Computed values

NbAl2Mn3 (P4/mmm); PET-OMat-S (machine-learned potential); formation energy from the elements -0.22 eV/atom
MgTaN2 (P4/mmm); PET-OMat-S (machine-learned potential); formation energy from the elements -1.12 eV/atom
Ga2Al2P3Sb (R3m); mBEEF; formation energy from the elements -0.44 eV/atom
Ag2ZnSiO4 (I-42m); RPA@r2SCAN; formation energy from the elements -1.61 eV/atom
BaLiCuSi (R3m); MS-B86bl; formation energy from the elements -0.24 eV/atom
HfVSi2C4 (P3m1); LDA (remark: doubtful: it includes the strain energy of another functional's geometry); formation energy from the elements -0.03 eV/atom
NaLiSn2I6 (R3); PET-MAD-S 1.6 (machine-learned potential); formation energy from the elements -1.02 eV/atom
Zr3Rh6Fe2Co (C2/m); LDA (remark: not the ground state; doubtful: it includes the strain energy of another functional's geometry); formation energy from the elements -0.48 eV/atom
MgAlGaO4 (Imma); PBEsol; formation energy from the elements -2.62 eV/atom
RhPt3 (Pmmm); r2SCAN+rVV10; formation energy from the elements -0.01 eV/atom
Ca2CrMoO8 (I-4m2); rMS-RPBEl; formation energy from the elements -2.29 eV/atom
BaPtZn (P6_3/mmc); r2SCAN; formation energy from the elements -0.74 eV/atom
Mo2CrS2Se4 (P3m1); r2SCAN+rVV10 (remark: not the ground state; doubtful); formation energy from the elements -0.70 eV/atom
Ta2Ru (P-3m1); r2SCAN-L; formation energy from the elements -0.29 eV/atom
ScSbS3 (R3c); LDA; formation energy from the elements -1.17 eV/atom
TaPtCuZn (F-43m); PET-OMAD-S (machine-learned potential); formation energy from the elements -0.30 eV/atom